The (110) surface of chalcopyrite AgAlS2 in I-42d (ending in S over AgAl) was studied in DFT (r2SCAN), where its directionally averaged tensile surface stress equals 0.5 N/m.
A fluorine-for-oxygen substitution in cubic perovskite BaZrO3 was studied in hybrid DFT (HSE06) (remark: further charges may be stable), where its E(+/0) - E_VBM equals 4.69 eV and its E_CBM - E(+/0) equals 0.00 eV.
a (0 1 0)-oriented orthorhombic S1 Se1 surface in Fddd (top layer S, then 2 Se) was studied in r2SCAN+rVV10, where its surface formation energy equals 0.07 J/m^2.
a (0001)-oriented trigonal C1 La2 N2 O2 surface in P-3m1 (top layer O, then La, from the bulk band edges) was studied in DFT (r2SCAN), where its ionization energy equals 5.50 eV.
A selenium-for-phosphorus substitution in skutterudite CoP3 (growth conditions giving the lowest defect formation energy) was studied in r2SCAN with HSE06 band edges (remark: further charges may be stable), where its defect formation energy at the valence band maximum (q = +1) equals 1.07 eV and its defect formation energy at the valence band maximum (q = -1) equals 1.30 eV.
Within r2SCAN with HSE06 band edges, an aluminum-for-germanium substitution in cubic ordered Ge0.125Si0.875 in P-43m (growth conditions giving the lowest defect formation energy) is found to have a defect formation enthalpy with the Fermi energy at midgap of 0.81 eV.
A neutral yttrium-site vacancy in hexagonal Pt1 Si3 Y2 in P6/mmm (1a site (0, 0, 0), Y-rich conditions) was studied in DFT (r2SCAN), where its formation energy without structural relaxation equals 4.11 eV and its Δμ_tot equals 0.0 μ_B.
A niobium-for-titanium substitution in hexagonal BaTiO3 (position 2a, x/a = 0, y/b = 0, z/c = 0) was studied in hybrid DFT (HSE06) (remark: further charges may be stable; The perfect crystal gains by a distortion that a defect or a carrier set off in another calculation, so it is probably unstable at 0 K, and these numbers are for the undistorted form), where its E(+/0) - E_VBM equals 3.32 eV and its E_CBM - E(+/0) equals 0.00 eV.
Within r2SCAN with HSE06 band edges, indium on the tantalum site in monoclinic In1 O12 P2 S1 Ta1 in Cc (remark: further charges may be stable) is found to have a no. of unpaired e⁻ (charge 0) of 2, a no. of unpaired e⁻ (charge -1) of 1 and a no. of unpaired e⁻ (charge -2) of 0.00.
La on Zr's site next to N on O's site in HfZrO4 in Pc (an ordered alloy) was studied in hybrid DFT (HSE06) (remark: shallow levels aren't counted), where its lowest stable charge state equals -2 e.
a (1 1 0)-oriented monoclinic Co1 Cr2 Se4 surface in C2/m (top layer Se, then Cr) was studied in DFT (r2SCAN), where its surface formation energy equals 0.78 J/m^2.
Within hybrid DFT (HSE06), a chlorine-for-oxygen substitution in triclinic Bi7 Nb3 O18 in P1 (position 1a, x/a = 0.12, y/b = 0.5, z/c = 0.43) (remark: further charges may be stable) is found to have an E(+/0) - E_VBM of 2.88 eV and an E_CBM - E(+/0) of 0.38 eV.